crystal, space group, case, functional, remark, Voronoi atomic spin population ρ [electrons]
HfO2, Pca21, "C on O's site next to interstitial H, charge 0, spin 1/2, on the O site with 3 Hf at a mean 2.10 Å, about C1 symmetry, nucleus: Hf with 6 O at 2.07 to 2.22 Å, 1 C at 2.14 Å and 1 H at 2.55 Å, 2.14 Å from the atom with the most spin", r²SCAN on HSE06 geometries, this charge is never the stable one; the electron may be partly the host's own, 0.002